First-principles data

the O-site F dopant in amorphous InGaZnO (In/Ga/Zn = 2/3/1) (at an O site originally bonded to In at 2.05 Å, In at 2.08 Å, In at 2.11 Å) was studied in r2SCAN (remark: a learned potential made the glass; not checked against measurements; one site in one model), where its reaction energy of filling the O vacancy (negative if favourable) (from ½F2, charge 0 when empty and +1 when filled, Fermi level at the conduction band minimum) equals -4.71 eV and its reaction energy of filling the O vacancy (negative if favourable) (from ½F2, charge +2 when empty and +1 when filled, Fermi level at the conduction band minimum) equals -4.42 eV.
Within r2SCAN, the O-site F dopant in amorphous InGaZnO (In/Ga/Zn = 1/3/6) (at an O site originally bonded to Ga at 1.82 Å, Zn at 1.87 Å, Zn at 1.94 Å) (remark: a learned potential made the glass; not checked against measurements; one site in one model) is found to have a reaction energy of filling the O vacancy (negative if favourable) (from ½F2, charge 0 when empty and +1 when filled, Fermi level at the conduction band minimum) of -3.99 eV and a reaction energy of filling the O vacancy (negative if favourable) (from ½F2, charge +2 when empty and +1 when filled, Fermi level at the conduction band minimum) of -4.66 eV.
Within r2SCAN, the N dopant at the O site of amorphous Ga-Zn-O with cation ratio Ga:Zn = 5:1 (at an O site originally bonded to Ga at 1.87 Å, Ga at 1.93 Å, Ga at 1.95 Å) (remark: a learned potential made the glass; not checked against measurements, and a related check on crystals missed; one site in one model) is found to have a reaction energy of filling the O vacancy (negative if favourable) (from ½N2, charge 0 when empty and -1 when filled, Fermi level at the conduction band minimum) of -0.78 eV and a reaction energy of filling the O vacancy (negative if favourable) (from ½N2, charge +2 when empty and -1 when filled, Fermi level at the conduction band minimum) of -1.01 eV.
Within HISS, the O-site F dopant in low-density a-InGaZnO₄ (4.75 g/cc) (at an O site originally bonded to Ga at 1.86 Å, Ga at 1.89 Å, In at 2.23 Å) (remark: a learned potential made the glass; not checked against measurements; one site in one model) is found to have a reaction energy of filling the O vacancy (negative if favourable) (from ½F2, charge 0 when empty and +1 when filled, Fermi level at the conduction band minimum) of -4.61 eV and a reaction energy of filling the O vacancy (negative if favourable) (from ½F2, charge +2 when empty and +1 when filled, Fermi level at the conduction band minimum) of -5.51 eV.
Within HSE06, F on O's site in amorphous In-Ga oxide (In:Ga = 1:5) (at an O site originally bonded to Ga at 1.87 Å, Ga at 1.91 Å, Ga at 1.92 Å) (remark: a learned potential made the glass; not checked against measurements; one site in one model; includes a lasting rearrangement of the glass) is found to have a reaction energy of filling the O vacancy (negative if favourable) (from ½F2, charge 0 when empty and +1 when filled, Fermi level at the conduction band minimum) of -4.31 eV and a reaction energy of filling the O vacancy (negative if favourable) (from ½F2, charge +2 when empty and +1 when filled, Fermi level at the conduction band minimum) of -4.01 eV.
Within HSE06, the O-site N dopant in amorphous InGaZnO (In/Ga/Zn = 5/1/3) (at an O site originally bonded to Zn at 2.06 Å, In at 2.09 Å, In at 2.12 Å, In at 2.46 Å) (remark: a learned potential made the glass; not checked against measurements, and a related check on crystals missed; one site in one model) is found to have a reaction energy of filling the O vacancy (negative if favourable) (from ½N2, charge 0 when empty and -1 when filled, Fermi level at the conduction band minimum) of 1.14 eV.
Within HSE06 (relaxed in HSE06), the O-site Cl dopant in amorphous InGaZnO (In/Ga/Zn = 2/1/2) (at an O site originally bonded to Ga at 1.94 Å, Zn at 1.98 Å, Zn at 1.99 Å, In at 2.22 Å) (remark: a learned potential made the glass; not checked against measurements; one site in one model) is found to have a reaction energy of filling the O vacancy (negative if favourable) (from ½Cl2, charge 0 when empty and +1 when filled, Fermi level at the conduction band minimum) of -2.10 eV.
the O-site F dopant in amorphous InGaZnO (In/Ga/Zn = 1/3/2) (at an O site originally bonded to Ga at 1.79 Å, Zn at 1.94 Å, Zn at 2.10 Å, In at 2.41 Å) was studied in HSE06 (remark: a learned potential made the glass; not checked against measurements; one site in one model), where its reaction energy of filling the O vacancy (negative if favourable) (from ½F2, charge 0 when empty and +1 when filled, Fermi level at the conduction band minimum) equals -3.40 eV and its reaction energy of filling the O vacancy (negative if favourable) (from ½F2, charge +2 when empty and +1 when filled, Fermi level at the conduction band minimum) equals -5.03 eV.
N on O's site in amorphous Ga-Zn oxide (Ga:Zn = 1:2) (at an O site originally bonded to Zn at 1.90 Å, Zn at 1.92 Å, Zn at 1.95 Å, Zn at 2.04 Å) was studied in DD-PBE0 (remark: a learned potential made the glass; not checked against measurements, and a related check on crystals missed; one site in one model), where its reaction energy of filling the O vacancy (negative if favourable) (from ½N2, charge 0 when empty and -1 when filled, Fermi level at the conduction band minimum) equals -0.14 eV and its reaction energy of filling the O vacancy (negative if favourable) (from ½N2, charge +2 when empty and -1 when filled, Fermi level at the conduction band minimum) equals -1.88 eV.
Within r2SCAN, the N dopant at the O site of amorphous In-Zn-O with cation ratio In:Zn = 1:3 (at an O site originally bonded to Zn at 2.02 Å, In at 2.11 Å, In at 2.11 Å, In at 2.45 Å) (remark: a learned potential made the glass; not checked against measurements, and a related check on crystals missed; one site in one model) is found to have a reaction energy of filling the O vacancy (negative if favourable) (from ½N2, charge 0 when empty and -1 when filled, Fermi level at the conduction band minimum) of 0.94 eV and a reaction energy of filling the O vacancy (negative if favourable) (from ½N2, charge +2 when empty and -1 when filled, Fermi level at the conduction band minimum) of 2.21 eV.
Within r2SCAN, the O-site N dopant in amorphous InGaZnO (In/Ga/Zn = 3/1/1) (mean over sites) (remark: a learned potential made the glass; not checked against measurements, and a related check on crystals missed; the sites that gave a value needn't be typical) is found to have a reaction energy of filling the O vacancy (negative if favourable) (from ½N2, charge +2 when empty and -1 when filled, Fermi level at the conduction band minimum) of 1.68 eV.
the O-site F dopant in amorphous InGaZnO (In/Ga/Zn = 1/2/1) (at an O site originally bonded to Zn at 1.87 Å, Zn at 1.91 Å, In at 1.99 Å) was studied in HSE06 (remark: a learned potential made the glass; not checked against measurements; one site in one model), where its reaction energy of filling the O vacancy (negative if favourable) (from ½F2, charge 0 when empty and +1 when filled, Fermi level at the conduction band minimum) equals -3.62 eV and its reaction energy of filling the O vacancy (negative if favourable) (from ½F2, charge +2 when empty and +1 when filled, Fermi level at the conduction band minimum) equals -4.76 eV.
the O-site N dopant in amorphous InGaZnO (In/Ga/Zn = 1/1/2) (at an O site originally bonded to Zn at 1.93 Å, Zn at 2.01 Å, In at 2.08 Å, Zn at 2.11 Å) was studied in HISS (remark: a learned potential made the glass; not checked against measurements, and a related check on crystals missed; one site in one model), where its reaction energy of filling the O vacancy (negative if favourable) (from ½N2, charge 0 when empty and -1 when filled, Fermi level at the conduction band minimum) equals 0.96 eV and its reaction energy of filling the O vacancy (negative if favourable) (from ½N2, charge +2 when empty and -1 when filled, Fermi level at the conduction band minimum) equals -0.72 eV.
Within HSE06, the N dopant at the O site of amorphous Ga-Zn-O with cation ratio Ga:Zn = 1:1 (at an O site originally bonded to Ga at 1.84 Å, Ga at 1.89 Å, Zn at 1.91 Å) (remark: a learned potential made the glass; not checked against measurements, and a related check on crystals missed; one site in one model) is found to have a reaction energy of filling the O vacancy (negative if favourable) (from ½N2, charge 0 when empty and -1 when filled, Fermi level at the conduction band minimum) of -0.55 eV and a reaction energy of filling the O vacancy (negative if favourable) (from ½N2, charge +2 when empty and -1 when filled, Fermi level at the conduction band minimum) of -1.99 eV.
the O-site Cl dopant in amorphous InGaZnO (In/Ga/Zn = 2/1/1) (at an O site originally bonded to Zn at 1.94 Å, In at 2.12 Å, In at 2.14 Å, In at 2.19 Å) was studied in HSE06 (remark: a learned potential made the glass; not checked against measurements; one site in one model; includes a lasting rearrangement of the glass), where its reaction energy of filling the O vacancy (negative if favourable) (from ½Cl2, charge 0 when empty and +1 when filled, Fermi level at the conduction band minimum) equals -1.61 eV and its reaction energy of filling the O vacancy (negative if favourable) (from ½Cl2, charge +2 when empty and +1 when filled, Fermi level at the conduction band minimum) equals -1.89 eV.
Within DD-PBE0, N on O's site in amorphous In-Ga oxide (In:Ga = 3:1) (at an O site originally bonded to Ga at 1.91 Å, In at 2.20 Å, In at 2.21 Å, In at 2.33 Å) (remark: a learned potential made the glass; not checked against measurements, and a related check on crystals missed; one site in one model) is found to have a reaction energy of filling the O vacancy (negative if favourable) (from ½N2, charge 0 when empty and -1 when filled, Fermi level at the conduction band minimum) of -0.52 eV and a reaction energy of filling the O vacancy (negative if favourable) (from ½N2, charge +2 when empty and -1 when filled, Fermi level at the conduction band minimum) of -0.19 eV.
Within r2SCAN, the O-site F dopant in amorphous InGaZnO (In/Ga/Zn = 1/4/1) (at an O site originally bonded to Ga at 1.83 Å, Ga at 1.87 Å, In at 2.25 Å) (remark: a learned potential made the glass; not checked against measurements; one site in one model) is found to have a reaction energy of filling the O vacancy (negative if favourable) (from ½F2, charge 0 when empty and +1 when filled, Fermi level at the conduction band minimum) of -4.67 eV and a reaction energy of filling the O vacancy (negative if favourable) (from ½F2, charge +2 when empty and +1 when filled, Fermi level at the conduction band minimum) of -5.03 eV.
Within HISS, the Cl dopant at the O site of amorphous In-Zn-O with cation ratio In:Zn = 1:1 (at an O site originally bonded to Zn at 1.96 Å, In at 2.09 Å, In at 2.14 Å, Zn at 2.22 Å) (remark: a learned potential made the glass; not checked against measurements; one site in one model) is found to have a reaction energy of filling the O vacancy (negative if favourable) (from ½Cl2, charge 0 when empty and +1 when filled, Fermi level at the conduction band minimum) of -2.44 eV and a reaction energy of filling the O vacancy (negative if favourable) (from ½Cl2, charge +2 when empty and +1 when filled, Fermi level at the conduction band minimum) of -2.37 eV.
the O-site Cl dopant in amorphous InGaZnO (In/Ga/Zn = 3/2/1) (at an O site originally bonded to Zn at 2.01 Å, In at 2.04 Å, In at 2.10 Å) was studied in r2SCAN (remark: a learned potential made the glass; not checked against measurements; one site in one model), where its reaction energy of filling the O vacancy (negative if favourable) (from ½Cl2, charge 0 when empty and +1 when filled, Fermi level at the conduction band minimum) equals -2.09 eV and its reaction energy of filling the O vacancy (negative if favourable) (from ½Cl2, charge +2 when empty and +1 when filled, Fermi level at the conduction band minimum) equals -1.66 eV.
Within DD-PBE0, the F dopant at the O site of amorphous In-Ga-O with cation ratio In:Ga = 1:1 (at an O site originally bonded to Ga at 1.89 Å, Ga at 1.92 Å, In at 2.16 Å, Ga at 2.20 Å) (remark: a learned potential made the glass; not checked against measurements; one site in one model) is found to have a reaction energy of filling the O vacancy (negative if favourable) (from ½F2, charge 0 when empty and +1 when filled, Fermi level at the conduction band minimum) of -3.88 eV and a reaction energy of filling the O vacancy (negative if favourable) (from ½F2, charge +2 when empty and +1 when filled, Fermi level at the conduction band minimum) of -4.44 eV.
Within r2SCAN, Cl on O's site in amorphous In-Ga-Zn oxide (In:Ga:Zn = 4:1:1) (at an O site originally bonded to Zn at 2.02 Å, In at 2.16 Å, In at 2.16 Å, In at 2.39 Å) (remark: a learned potential made the glass; not checked against measurements; one site in one model) is found to have a reaction energy of filling the O vacancy (negative if favourable) (from ½Cl2, charge 0 when empty and +1 when filled, Fermi level at the conduction band minimum) of -2.81 eV and a reaction energy of filling the O vacancy (negative if favourable) (from ½Cl2, charge +2 when empty and +1 when filled, Fermi level at the conduction band minimum) of -2.12 eV.
Within DD-PBE0, F on O's site in amorphous In-Zn oxide (In:Zn = 2:1) (at an O site originally bonded to Zn at 2.07 Å, Zn at 2.10 Å, In at 2.17 Å, In at 2.32 Å) (remark: a learned potential made the glass; not checked against measurements; one site in one model) is found to have a reaction energy of filling the O vacancy (negative if favourable) (from ½F2, charge +2 when empty and +1 when filled, Fermi level at the conduction band minimum) of -4.21 eV.
the O-site Cl dopant in a-In₂O₃ (at an O site originally bonded to In at 2.05 Å, In at 2.11 Å, In at 2.20 Å, In at 2.23 Å) was studied in HISS (remark: a learned potential made the glass; not checked against measurements; one site in one model), where its reaction energy of filling the O vacancy (negative if favourable) (from ½Cl2, charge 0 when empty and +1 when filled, Fermi level at the conduction band minimum) equals -1.37 eV and its reaction energy of filling the O vacancy (negative if favourable) (from ½Cl2, charge +2 when empty and +1 when filled, Fermi level at the conduction band minimum) equals -1.73 eV.
Within HISS, the N dopant at the O site of amorphous In-Zn-O with cation ratio In:Zn = 1:2 (at an O site originally bonded to Zn at 1.88 Å, Zn at 1.92 Å, Zn at 1.94 Å, Zn at 2.12 Å) (remark: a learned potential made the glass; not checked against measurements, and a related check on crystals missed; one site in one model) is found to have a reaction energy of filling the O vacancy (negative if favourable) (from ½N2, charge 0 when empty and -1 when filled, Fermi level at the conduction band minimum) of 0.37 eV and a reaction energy of filling the O vacancy (negative if favourable) (from ½N2, charge +2 when empty and -1 when filled, Fermi level at the conduction band minimum) of 0.65 eV.
Within DD-PBE0, the O-site F dopant in amorphous InGaZnO (In/Ga/Zn = 5/1/6) (at an O site originally bonded to In at 1.99 Å, In at 2.19 Å, In at 2.20 Å, In at 2.24 Å) (remark: a learned potential made the glass; not checked against measurements; one site in one model) is found to have a reaction energy of filling the O vacancy (negative if favourable) (from ½F2, charge 0 when empty and +1 when filled, Fermi level at the conduction band minimum) of -3.00 eV and a reaction energy of filling the O vacancy (negative if favourable) (from ½F2, charge +2 when empty and +1 when filled, Fermi level at the conduction band minimum) of -3.60 eV.
the O-site F dopant in a-Ga₂O₃ (at an O site originally bonded to Ga at 1.86 Å, Ga at 1.86 Å, Ga at 1.91 Å) was studied in HSE06 (relaxed in HSE06) (remark: a learned potential made the glass; not checked against measurements; one site in one model), where its reaction energy of filling the O vacancy (negative if favourable) (from ½F2, charge 0 when empty and +1 when filled, Fermi level at the conduction band minimum) equals -3.36 eV and its reaction energy of filling the O vacancy (negative if favourable) (from ½F2, charge +2 when empty and +1 when filled, Fermi level at the conduction band minimum) equals -6.25 eV.
Within HISS, the O-site F dopant in amorphous InGaZnO (In/Ga/Zn = 4/2/3) (at an O site originally bonded to Zn at 2.08 Å, In at 2.11 Å, In at 2.18 Å, In at 2.21 Å) (remark: a learned potential made the glass; not checked against measurements; one site in one model) is found to have a reaction energy of filling the O vacancy (negative if favourable) (from ½F2, charge 0 when empty and +1 when filled, Fermi level at the conduction band minimum) of -4.95 eV and a reaction energy of filling the O vacancy (negative if favourable) (from ½F2, charge +2 when empty and +1 when filled, Fermi level at the conduction band minimum) of -5.32 eV.
Within HSE06, the N dopant at the O site of amorphous Ga-Zn-O with cation ratio Ga:Zn = 2:1 (at an O site originally bonded to Ga at 1.84 Å, Ga at 1.88 Å, Zn at 1.96 Å) (remark: a learned potential made the glass; not checked against measurements, and a related check on crystals missed; one site in one model) is found to have a reaction energy of filling the O vacancy (negative if favourable) (from ½N2, charge 0 when empty and -1 when filled, Fermi level at the conduction band minimum) of -0.72 eV and a reaction energy of filling the O vacancy (negative if favourable) (from ½N2, charge +2 when empty and -1 when filled, Fermi level at the conduction band minimum) of -1.89 eV.
the Cl dopant at the O site of amorphous In-Ga-O with cation ratio In:Ga = 1:2 (at an O site originally bonded to Ga at 1.79 Å, Ga at 1.83 Å) was studied in HSE06 (relaxed in HSE06) (remark: a learned potential made the glass; not checked against measurements; one site in one model), where its reaction energy of filling the O vacancy (negative if favourable) (from ½Cl2, charge 0 when empty and +1 when filled, Fermi level at the conduction band minimum) equals -0.07 eV and its reaction energy of filling the O vacancy (negative if favourable) (from ½Cl2, charge +2 when empty and +1 when filled, Fermi level at the conduction band minimum) equals -2.58 eV.